formula & space group & theory & average distance from Sn to its 6 nearest neighbors [Å] \\
\hline
PdSnTe2 & #11 & DFT (PBEsol) & 3.021 \\